Within PBEsol ΔSCF on r²SCAN+rVV10 geometries, an N atom (in C6H18N3O3Zr; bonded to 2 C and Zr) of the adsorbed product of the step O-Zr(NMe2)3* + O3 → O-Zr(NMe2)2(NMeCH2-OOOH)* (earlier: Zr(NMe2)4 binds at O-H and loses NMe2 as HNMe2) on hydroxyl-covered monoclinic ZrO2(-111) with a bridging OH density of 4.5 × 10¹⁴ cm⁻² (coverage 0.75 per nm²) (remark: its lab check passed, but had no case like this; the product may have lower forms) is found to have a N 1s binding energy (referenced to the vacuum level of the adsorbate-free surface, calibrated to one measured line) of 402.55 eV.
one added water molecule (whole or as two hydroxyls) in amorphous Ga-Zn oxide (Ga:Zn = 1:5) (at a site beside a void where it rests at charge 0 as two hydroxyls, with O bonded to Ga at 1.90 Å, Zn at 2.01 Å, Zn at 2.10 Å, and O bonded to Zn at 1.95 Å, Zn at 2.06 Å) was studied in HISS (remark: a learned potential made the glass; not checked against measurements, and a related check on crystals missed; one site in one model; includes a lasting rearrangement of the glass), where its relative energy of the two-OH form (intact molecule taken as zero) equals -0.56 eV.
An S atom (bonded to 2 H, and to Si of the surface) of intact adsorbed H2S on dried a-SiO2 with strained, exposed Si atoms and 1.4 free OH groups per nm² (coverage 0.69 per nm²) was studied in r²SCAN on r²SCAN+rVV10 geometries (remark: one small patch, and a learned potential made the glass; the surface is metastable, as it has a lower form), where its ground-state Bader charge of S equals -0.03 e, its net Bader charge of the core-ionized sulfur atom, core-hole charge included equals -0.06 e and its increase in the adsorbate's Bader electron population with the core hole (an overestimate of the charge transfer) equals 0.18.
H2 adsorbed on bare cubic TaN(100), distorted (1.54 nm² cell, gas at 10 Pa) was studied in transition-state theory on r²SCAN+rVV10 (remark: not checked against measurements; a structure isn't fully relaxed; the ideal slab's distortion is peculiar to this cell), where its log10 of the equilibrium fractional coverage by the intact molecule at 250 °C, ignoring reactions equals -8.3.
Within r2SCAN, an O atom (bonded to 2 In and 2 Zn; 3.63 Å from the defect) at an O vacancy (charge +2; the missing O was bonded to 1 In, 1 Ga and 2 Zn; nearest metals Zn at 2.1 Å, Zn at 2.2 Å, In at 2.4 Å, Ga at 2.5 Å and In at 3.0 Å) in amorphous In-Ga-Zn oxide (In:Ga:Zn = 2:1:3) (remark: not checked against measurements; a learned potential made the glass; without the cell's charged background, about 0.2 eV higher per unit of positive charge; with the core hole its sign may differ) is found to have an initial-state oxygen 1s core-electron binding energy minus its mean value in the film without defects of -0.25 eV and an initial-state oxygen 1s core-electron binding energy minus that of the same atom without the defect of -0.18 eV.
Within HISS, interstitial Cl in a non-crystalline In-Ga-Zn mixed oxide (In:Ga:Zn = 1:3:2 by moles of metal) (mean over sites, Fermi level at the conduction band minimum, against ½Cl2) (remark: a learned potential made the glass; not checked against measurements) is found to have an E_form, charge state -1 of -1.41 eV.
SiHCl3 adsorbed on Ge(100)-(2×1), with one H on each dimer atom (coverage 0.78 per nm², intact) was studied in r²SCAN+rVV10, where its net Bader charge of the adsorbate equals -0.03 e and its vacuum level shift upon adsorption equals -0.10 eV.
Within HSE06-D3(BJ)//r²SCAN+rVV10, the reaction N-H* + Ru(EtCp)(dmpd) → N-Ru(dmpd)* + EtCpH (Ru(EtCp)(dmpd) = (2,4-dimethylpentadienyl)(ethylcyclopentadienyl)ruthenium) at a full inhibitor layer of acetic acid (bound by AcOH + NH2* → C2H3O2* + NH3; 4.3 per nm²) on a-Si3N4 with 4.3 NH2/nm² and 4.3 NH/nm² (1.16 nm² cell) (remark: not checked against measurements; a spectator ligand has slipped on or left its metal; its edge-sharing tetrahedra may be unusually reactive; one patch of a glass that a learned potential made; the slab has a lower form) is found to have a transition-state energy referenced to the reactants at infinite separation of 2.79 eV, a surface reaction barrier starting from the adsorbed state of 3.79 eV, an ETS(inhibited) − ETS(uninhibited), each at its best site of 1.60 eV and a reaction energy to the adsorbed products, relative to the separated reactants of 2.75 eV.
Within HSE06 (partly with r²SCAN force constants) + T-matrix and Boltzmann transport, the F_As defect in aluminum arsenide (neutral, F relaxed off the site, like an interstitial beside a vacancy, 1e20 defects/cm³, 300 K, relaxation-time approximation) (remark: the same calculation in r2SCAN missed its lab check) is found to have a frequency below which phonons carry 50% of the heat of 1.5 THz and a phonon MFP at 50% thermal conductivity accumulation of 370 nm.
an extra Zn atom in amorphous TaC (relaxed from the largest voids, mean over sites) was studied in r2SCAN (remark: a learned potential made the glass), where its Zn Bader charge in the transition state for the lowest-barrier migration hop equals 0.33 e, its atomic volume of Zn from Bader analysis, saddle point of the easiest hop equals 13.0 Å³, its magnetic moment on Zn at the transition state for the lowest-energy-barrier hop equals 0.0 μB and its Zn nearest-neighbor distance in the transition state of the easiest hop equals 2.02 Å.
the reaction (Cp)* → cyclo[CCHCHCHCH]* + H* on Al-terminated θ-CuAl2(001) was studied in harmonic transition-state theory on r²SCAN+rVV10//rev-vdW-DF2 (remark: the same calculation in rev-vdW-DF2 missed its lab check on barriers; a much lower path may exist), where its log10 of the rate constant of the forward reaction in s⁻¹ at 200 °C equals 0.6, its log10 of the rate constant of the forward reaction in s⁻¹ at 300 °C equals 2.6, its log10 of the rate constant of the forward reaction in s⁻¹ at 400 °C equals 4.0 and its common logarithm of the rate constant of the back reaction in s⁻¹ per site, at 300 °C and unit coverages equals 1.1.
Y_Ga at the (111) intrinsic stacking fault in cubic gallium phosphide (F-43m) (charge 0, relative to its site in the bulk) was studied in PBEsol on rescaled r²SCAN geometries (VASP) (remark: not checked against measurements), where its E_seg (hexagonal stacking, 0.4 Å from the fault midplane toward the cation face) equals -0.179 eV and its relative defect energy ΔE at a hexagonal (h) site 2.8 Å from the fault mid-plane towards the anion-polar face equals -0.065 eV.
HfCl4 adsorbed on a full inhibitor layer of hexanethiol (bound by HexSH → C6H13S* + ½ H2; 6.1 per nm²) on bare tungsten(110) (1.48 nm² cell) was studied in r²SCAN+rVV10, where its shortest hafnium–hydrogen distance, from the molecule to an inhibitor equals 2.91 Å, its precursor Hf height relative to the top of the undisturbed layer (highest heavy atom) equals 3.6 Å and its q_Bader of the adsorbed molecule equals -0.08 e.
the aqueous equilibrium [Cu(NH3)(H2O)2]⁺ ⇌ [Cu(NH3)(OH)] + H2O + H⁺ was studied in ωB97M-V/SMD//B3LYP-D4 with 12 explicit outer waters plus a DLPNO-CCSD(T) correction found without them (remark: the same calculation in ωB97M-V/SMD missed its lab check; the method's mean absolute error on like measurements is 1.9 log units), where its −log₁₀ Ka (T = 25 °C) equals 4.4.
Within PBE0-D3(BJ)/SMD//B3LYP-D4 with no outer waters, the reaction of [Si(OH)4] with C6H5NO2 in water to give [Si(C6H4NO2)(OH)3] and H2O (ligand, in any protonation state: picolinate) (remark: not checked against measurements, and ωB97M-V/SMD's mean absolute error on binding constants is 8.1 log units) is found to have a logarithm of the equilibrium constant (log_10 K) at 25 °C of -4.2.
Within HSE06, substitutional Mn on the W site next to S vacancy in freestanding 2H-WS2 monolayer (remark: such values missed their lab check) is found to have a (+/0) thermodynamic transition level above the valence band edge of 0.24 eV, a (+/0) thermodynamic transition level below the conduction band edge of 2.12 eV, an ε(+1/0) − E_vac of -5.87 eV, a (0/-) thermodynamic transition level above the valence band edge of 1.51 eV, a (0/-) thermodynamic transition level below the conduction band edge of 0.86 eV and an ε(0/-1) − E_vac of -4.61 eV.